Simulation summary

With HSE06, we obtain for V_O–V_Hf in o-hafnia (Pca2_1, #29) (charge -3, spin 1/2, on the O site with 3 Hf at a mean 2.10 Å, about C1 symmetry, nucleus: O with 2 Hf at 1.93 to 1.99 Å, 3.16 Å from the atom with the most spin) (remark: the electron may be partly the host's own) an isotropic ¹⁷O hyperfine coupling a of -10.3 MHz, an axial ¹⁷O hyperfine coupling b (A∥ = a + 2b) of -1.46 MHz, a quadrupole coupling eQVzz/h of ¹⁷O of -0.95 MHz, a field-gradient asymmetry η of 0.68, a net spin on the atom (in its Voronoi cell) of 0.037 electrons and a net s spin on the atom (in its PAW sphere) of 0.001 electrons.
Calculations on the point defect Ru_In in bixbyite indium(III) oxide (charge +2, spin 3/2, on the In site with 6 O at a mean 2.18 Å, about S6 symmetry, nucleus: O with 1 Ru at 1.96 Å and 3 In at 2.24 to 2.33 Å, 1.96 Å from the atom with the most spin, mean of 6 alike) with DD-PBE0 on HSE06 geometries yield an isotropic ¹⁷O hyperfine coupling a of -2.47 MHz, an axial ¹⁷O hyperfine coupling b (A∥ = a + 2b) of 3.47 MHz, a quadrupole coupling eQVzz/h of ¹⁷O of -3.85 MHz and a net spin on the atom (in its Voronoi cell) of 0.098 electrons.
Calculations on Cu on Zn's site next to a vacancy of Zn in wurtzite ZnO (P63mc) (charge 0, spin 3/2, about C1 symmetry, nucleus: O with 1 Cu at 1.94 Å and 3 Zn at 1.94 to 2.01 Å, 1.94 Å from the atom with the most spin) with PBEsol on HSE06 geometries (remark: another electronic state than HSE06's; sensitive to the k-mesh) yield an isotropic ¹⁷O hyperfine coupling a of -4.25 MHz, an axial ¹⁷O hyperfine coupling b (A∥ = a + 2b) of 1.84 MHz and a net spin on the atom (in its Voronoi cell) of 0.153 electrons.
With PBEsol on HSE06 geometries, we obtain for H_i–N_O in low quartz (silica) (charge -1, spin 1/2, about C1 symmetry, nucleus: O with 2 Si at 1.60 to 1.69 Å, 2.87 Å from the atom with the most spin) (remark: this charge is never the stable one) an isotropic ¹⁷O hyperfine coupling a of -113 MHz, an axial ¹⁷O hyperfine coupling b (A∥ = a + 2b) of -11.0 MHz, a quadrupole coupling eQVzz/h of ¹⁷O of -4.40 MHz and a net spin on the atom (in its Voronoi cell) of 0.090 electrons.
Calculations on V_O–V_O in zircon-type hafnium silicate (charge -1, spin 1/2, about C1 symmetry, nucleus: O with 1 Si at 1.70 Å and 2 Hf at 2.08 to 2.22 Å, 4.08 Å from the atom with the most spin) with DD-PBE0 on HSE06 geometries (remark: this charge is never the stable one) yield an isotropic ¹⁷O hyperfine coupling a of -15.5 MHz, an axial ¹⁷O hyperfine coupling b (A∥ = a + 2b) of -1.98 MHz and a net spin on the atom (in its Voronoi cell) of 0.017 electrons.
Calculations on the point defect Mg_Al in corundum (aluminum oxide) (charge 0, spin 1/2, about C1 symmetry, nucleus: O with 3 Al at 1.87 to 2.05 Å and 1 Mg at 2.34 Å, with the most spin) with PBEsol on HSE06 geometries yield an isotropic ¹⁷O hyperfine coupling a of -23.7 MHz, an axial ¹⁷O hyperfine coupling b (A∥ = a + 2b) of -70.9 MHz, a quadrupole coupling eQVzz/h of ¹⁷O of -6.69 MHz and a net spin on the atom (in its Voronoi cell) of 0.460 electrons.
With HSE06, we obtain for the point defect C_O in cubic magnesium oxide (MgO) (Fm-3m, #225) (charge +2, spin 1, about C2v symmetry, nucleus: O with 6 Mg at 2.08 to 2.14 Å, 3.27 Å from the atom with the most spin, mean of 4 alike) (remark: this charge is never the stable one) an isotropic ¹⁷O hyperfine coupling a of -1.47 MHz, an axial ¹⁷O hyperfine coupling b (A∥ = a + 2b) of -1.00 MHz, a quadrupole coupling eQVzz/h of ¹⁷O of -0.47 MHz, a field-gradient asymmetry η of 0.87, a net spin on the atom (in its Voronoi cell) of 0.009 electrons and a net p spin on the atom (in its PAW sphere) of 0.008 electrons.
With r2SCAN on HSE06 geometries, we obtain for the point defect N_O in m-zirconium dioxide (charge 0, spin 1/2, on the O site with 3 Zr at a mean 2.09 Å, about C1 symmetry, nucleus: O with 4 Zr at 2.16 to 2.27 Å, 2.99 Å from the atom with the most spin, mean of 2 alike) (remark: this charge is never the stable one; in a test radical the isotropic part was over 25% off the all-electron value) an isotropic ¹⁷O hyperfine coupling a of -5.09 MHz and an axial ¹⁷O hyperfine coupling b (A∥ = a + 2b) of -2.56 MHz.
With DD-PBE0 on HSE06 geometries, we obtain for F_i–F_O in monoclinic IGZO (InGaZnO4) (P2/m, #10) (Ga and Zn ordered in rows, charge +1, spin 1/2, on the O site with 2 Ga and 2 Zn at a mean 1.99 Å, about C1 symmetry, nucleus: O with 1 Ga at 1.81 Å and 2 Zn at 2.11 to 2.13 Å, with the most spin) an isotropic ¹⁷O hyperfine coupling a of -48.7 MHz, an axial ¹⁷O hyperfine coupling b (A∥ = a + 2b) of -79.4 MHz, a quadrupole coupling eQVzz/h of ¹⁷O of -7.03 MHz and a net spin on the atom (in its Voronoi cell) of 0.488 electrons.
Calculations on N on O's site in alpha-quartz GeO2 (P3121) (charge +1, spin 1, about C1 symmetry, nucleus: O with 2 Ge at 1.73 to 1.76 Å, 2.65 Å from the atom with the most spin) with DD-PBE0 on HSE06 geometries (remark: a lower, rearranged state exists) yield an isotropic ¹⁷O hyperfine coupling a of -10.8 MHz, an axial ¹⁷O hyperfine coupling b (A∥ = a + 2b) of -2.97 MHz, a quadrupole coupling eQVzz/h of ¹⁷O of -7.52 MHz and a net spin on the atom (in its Voronoi cell) of 0.034 electrons.
Calculations on a vacancy of O next to a vacancy of O in HfZrO4 (Pc) (polar orthorhombic phase, Hf and Zr in alternate (001) planes, charge +1, spin 1/2, on the O site with 1 Hf and 2 Zr at a mean 2.11 Å and the O site with 2 Hf and 2 Zr at a mean 2.19 Å, about C1 symmetry, nucleus: O with 2 Zr at 2.14 to 2.15 Å and 2 Hf at 2.15 to 2.29 Å, 2.14 Å from the atom with the most spin) with r2SCAN on HSE06 geometries (remark: in a test radical the isotropic part was over 25% off the all-electron value) yield an isotropic ¹⁷O hyperfine coupling a of -13.3 MHz and an axial ¹⁷O hyperfine coupling b (A∥ = a + 2b) of -2.09 MHz.
Calculations on a vacancy of Si in Si2N2O (Cmc21) (charge -1, spin 1/2, about C1 symmetry, nucleus: O with 2 Si at 1.62 to 1.63 Å, 2.64 Å from the atom with the most spin) with HSE06 (remark: this charge is never the stable one) yield an isotropic ¹⁷O hyperfine coupling a of -6.48 MHz, an axial ¹⁷O hyperfine coupling b (A∥ = a + 2b) of -6.46 MHz, a quadrupole coupling eQVzz/h of ¹⁷O of -5.23 MHz, a field-gradient asymmetry η of 0.25, a net spin on the atom (in its Voronoi cell) of 0.034 electrons and a net s spin on the atom (in its PAW sphere) of 0.001 electrons.
With HSE06, we obtain for the point defect Ga_i in β-gallium(III) oxide (charge +2, spin 1/2, about Cs symmetry, nucleus: O with 4 Ga at 1.90 to 2.12 Å, 1.9 Å from the atom with the most spin, mean of 2 alike) (remark: this charge is never the stable one) an isotropic ¹⁷O hyperfine coupling a of -76.2 MHz, an axial ¹⁷O hyperfine coupling b (A∥ = a + 2b) of -9.93 MHz, a quadrupole coupling eQVzz/h of ¹⁷O of 1.83 MHz, a field-gradient asymmetry η of 0.51, a net spin on the atom (in its Voronoi cell) of 0.066 electrons and a net s spin on the atom (in its PAW sphere) of 0.008 electrons.